First-principles data

r²SCAN ΔSCF predicts that C on S's site in 2H-WS2 in P63/mmc (2H polytype, at the measured lattice, charge 0, atom: W with 1 C at 2.02 Å and 5 S at 2.41 to 2.44 Å, 2.0 Å from the defect) (remark: such values missed their lab check, which had only other elements) has a ΔEB(W 4f) relative to the perfect crystal of -0.20 eV, an initial-state term of ΔEB(W 4f) (defective minus perfect crystal) of -0.22 eV and a final-state contribution to the W 4f core-level shift relative to the perfect crystal of 0.02 eV.